HgSbP [No. 156]; LDA; near-Fermi-level density of states (DOS, window half-width ≈ 0.2 eV) 0.200 states/eV per atom; average electron speed at the Fermi level 5.336 10⁵ m/s
LaPdTe [No. 187]; HSE12; near-Fermi-level density of states (DOS, window half-width ≈ 0.2 eV) 0.598 states/eV per atom; average electron speed at the Fermi level 4.336 10⁵ m/s; Voigt–Reuss–Hill shear modulus 40.70 GPa; polycrystalline Young's modulus (Hill) 105.2 GPa; C11 161.4 GPa; C12 89.37 GPa
TaWMo₄ [No. 164]; HSE; near-Fermi-level density of states (DOS, window half-width ≈ 0.2 eV) 0.379 states/eV per atom
SrNiCuGa [R3m]; AM05; near-Fermi-level density of states (DOS, window half-width ≈ 0.2 eV) 0.532 states/eV per atom; average electron speed at the Fermi level 5.536 10⁵ m/s
iron diantimonide [No. 140]; HISS; near-Fermi-level density of states (DOS, window half-width ≈ 0.2 eV) 0.342 states/eV per atom; spin polarization P close to the Fermi level 18.62 %; largest local spin magnetic moment μ_spin 3.317 μ_B
HfTaNbAu [No. 216]; r²SCAN; near-Fermi-level density of states (DOS, window half-width ≈ 0.2 eV) 0.844 states/eV per atom; average electron speed at the Fermi level 3.411 10⁵ m/s; isotropically averaged Drude plasma energy 4.342 eV; directionally averaged resistivity–mean free path product 10.55 10⁻¹⁶ Ω m²
LaFe₂C₂ [No. 139]; MS1; near-Fermi-level density of states (DOS, window half-width ≈ 0.2 eV) 0.676 states/eV per atom
Sc₂TiRu₃Si₃ [No. 38]; mBEEF; near-Fermi-level density of states (DOS, window half-width ≈ 0.2 eV) 0.312 states/eV per atom